Simulation summary

tetragonal (P42/nmc) Hf<sub>0.5</sub>Zr<sub>0.5</sub>O<sub>2</sub>:Y with Y at a cation-site fraction of 6.25% and compensating V_O at an O-site fraction of 1.56%, Hf<sub>15</sub>Zr<sub>15</sub>Y<sub>2</sub>O<sub>63</sub> SQS supercell, one configuration, matched to the polar phase's (001) plane at +1% biaxial strain, own lowest-energy orientation; r2SCAN+rVV10 (remark: the tetragonal cell is distorted, and is tetragonal only on average); ECN(Y): 7.3; average first-shell bond length of Y: 2.323 angstrom; ECN(Hf): 6.2; average first-shell bond length of Hf: 2.123 angstrom; ECN(Zr): 6.3; average first-shell bond length of Zr: 2.147 angstrom